First-principles data

At the DFT (r2SCAN) level, BaYNO (space group Pca21) shows an enthalpy of formation of -2.2 eV per atom.
According to DFT (PBEsol), the magnesium zinc mercury telluride MgZn2HgTe4 (space group No. 82) has an enthalpy of formation of -0.4 eV per atom.
According to DFT (r2SCAN), BeZn3Se4 (space group R3m) has an enthalpy of formation of -0.8 eV per atom.
According to hybrid DFT (HSE06), 6H-perovskite Ba3CaRu2O9 (remark: not the ground state; doubtful: it includes the strain energy of another functional's geometry) has an enthalpy of formation of -2.1 eV per atom.
According to DFT (r2SCAN), Sc6Ir5Pt intermetallic (space group No. 65) has an enthalpy of formation of -1.2 eV per atom.
At the DFT (LDA) level, the cobalt nickel telluride CoNi2Te2 (space group No. 72) (remark: doubtful: it includes the strain energy of another functional's geometry) shows an enthalpy of formation of 0.0 eV per atom.
At the OFR2 level, Sc3Zr (space group Pmmn) shows an enthalpy of formation of 0.0 eV per atom.
At the hybrid DFT (HSE06) level, LaAlNb2O8 (space group P2) shows an enthalpy of formation of -3.0 eV per atom.
At the SOGGA level, the vanadium tungsten aluminum carbide V3WAl2C2 (space group No. 156) (remark: doubtful: it includes the strain energy of another functional's geometry) shows an enthalpy of formation of -0.5 eV per atom.
At the DFT (LDA) level, cadmium pyrovanadate (space group No. 12) shows an enthalpy of formation of -2.1 eV per atom.
At the DFT (PBEsol) level, Ca3Pd2Au (space group Cmmm) shows an enthalpy of formation of -0.7 eV per atom.
At the DFT (r2SCAN) level, the zinc cadmium mercury sulfide Zn3CdHg2S6 (space group No. 1) shows an enthalpy of formation of -0.7 eV per atom.
At the DFT (PBEsol) level, Mo2Mn2VCo intermetallic (space group No. 12) shows an enthalpy of formation of -0.1 eV per atom.
According to r²SCAN+rVV10, IrRuNi6Ge2Si6 (space group R3) (remark: doubtful: it includes the strain energy of another functional's geometry) has an enthalpy of formation of -0.4 eV per atom.
According to r²SCAN+rVV10+SOC, TiGeTe4 (space group No. 36) (remark: doubtful: it includes the strain energy of another functional's geometry) has an enthalpy of formation of -0.4 eV per atom.
At the DFT (r2SCAN) level, CaFeGe2O6 (space group C2/c) shows an enthalpy of formation of -2.1 eV per atom.
At the OFR2 level, NbMoSe2Te2 (space group No. 8) (remark: doubtful: it includes the strain energy of another functional's geometry) shows an enthalpy of formation of -0.6 eV per atom.
At the SevenNet-l3i5 (machine-learned potential) level, Pt3Ag2 intermetallic (space group No. 139) shows an enthalpy of formation of 0.0 eV per atom.
At the DFT (r2SCAN) level, Si2C3 (space group No. 8) shows an enthalpy of formation of 0.2 eV per atom.
According to DFT (r2SCAN), half-Heusler TiNiSb has an enthalpy of formation of -0.6 eV per atom.
At the DFT (PBEsol) level, the manganese silicide Mn3Si4 (space group No. 139) shows an enthalpy of formation of -0.5 eV per atom.
According to BEEF-vdW, Al2Si2S5O (space group Cm) has an enthalpy of formation of -1.1 eV per atom.
At the MACE-MPA-0 (machine-learned potential) level, CuZnP2O7 (space group C2/c) shows an enthalpy of formation of -1.9 eV per atom.
At the r²SCAN+D4+SOC level, Au4Ag2Cd3 intermetallic (space group No. 12) (remark: doubtful: it includes the strain energy of another functional's geometry) shows an enthalpy of formation of -0.2 eV per atom.
At the hybrid DFT (HSE06) level, PdPt4Ag3 intermetallic (space group No. 38) (remark: doubtful: it includes the strain energy of another functional's geometry) shows an enthalpy of formation of -0.1 eV per atom.
According to DFT (LDA), Zr6CoIn2 (space group P-62m) (remark: doubtful: it includes the strain energy of another functional's geometry) has an enthalpy of formation of -0.3 eV per atom.
According to hybrid DFT (HSE06), AuCu5 intermetallic (space group No. 65) (remark: doubtful: it includes the strain energy of another functional's geometry) has an enthalpy of formation of 0.0 eV per atom.
At the DFT (r2SCAN) level, a sheet of Ge8Se3STe4 (remark: doubtful: it includes the strain energy of another functional's geometry) shows an enthalpy of formation of 0.0 eV per atom.
At the rev-vdW-DF2 level, barium thioaluminate (space group No. 125) (remark: doubtful: it includes the strain energy of another functional's geometry) shows an enthalpy of formation of -1.7 eV per atom.
At the DFT (PBEsol) level, ScBN2 (space group No. 156) shows an enthalpy of formation of -0.8 eV per atom.
At the SevenNet-l3i5 (machine-learned potential) level, the strontium magnesium tin oxide Sr3Mg3Sn2O (space group No. 1) shows an enthalpy of formation of -0.9 eV per atom.
According to PET-OMat-S (machine-learned potential), Ag2CdGeTeS3 (space group No. 1) has an enthalpy of formation of -0.3 eV per atom.